Formula; Space group; Case; Theory; Calculated band gap [eV]
Al4Se3S; P3m1; -; HSE06; 1.85
MgZnSnO4; Imma; at 3 GPa; HSE06@PBE; 3.43
Sc₄ZnMgSe₈; F-43m, cubic; -; PBEsol; 0.43
MoHfN₂; P-6m2, hexagonal; 12 GPa; LAK; 0.00